Simulation summary

Within LAK on r²SCAN geometries, an O atom (bonded to 2 Ga and 2 Zn; 3.91 Å from the defect) at an O vacancy (charge 0; the missing O was bonded to 2 Ga and 1 Zn; nearest metals Ga at 1.0 Å, Ga at 2.0 Å, Zn at 2.4 Å, Zn at 3.1 Å and Zn at 3.6 Å) in amorphous phase of In-Ga-Zn-O with 1:3:6 cation stoichiometry (remark: such values missed their lab check; a learned potential made the glass) is found to have an oxygen-17 quadrupolar coupling C_Q of 2.24 MHz.
Within r²SCAN on HSE06 geometries, Hg substituting for Hf in m-hafnium(IV) oxide (charge -1, spin 1/2, about C1 symmetry, nucleus: O with 2 Hf at 2.01 to 2.07 Å and 1 Hg at 2.12 Å, 2.69 Å from the atom with the most spin) is found to have a quadrupolar coupling constant χ of oxygen-17 of -5.43 MHz and a Voronoi atomic spin population ρ of 0.201 electrons.
Pt growth on Pt(111) by thermal ALD, half-cycle A: PtF$_{6}$, half-cycle B: HCOOH (doses: 10 Pa for 2 s then 100 Pa for 10 s, with 5 s purges) was studied in a mean-field microkinetic model on optB88-vdW//rev-vdW-DF2 (worse than guessing on published processes) (remark: this model missed its lab check; etching; that may be false, as this functional puts deposition too far uphill), where its net areal density of Pt atoms added per cycle at 300 °C equals -0.16 atoms/nm² and its net areal density of Pt atoms added per cycle at 400 °C equals -0.70 atoms/nm².
Within optB88-vdW//rev-vdW-DF2, the reaction Ir(hfac)(CO)2(g) + 10 H2O(g) → Ir(s) + 7 CO2(g) + 15/2 H2(g) + 6 HF(g) (hfac: hexafluoroacetylacetonate) (remark: this method missed its lab check, putting depositions too far uphill) is found to have a reaction energy from total electronic energies of -0.51 eV, a Gibbs reaction energy at 200 °C, all gases at 1 bar each of -7.64 eV, a Gibbs reaction energy at 300 °C, all gases at 1 bar each of -8.80 eV and a Gibbs reaction energy at 400 °C, all gases at 1 bar each of -9.98 eV.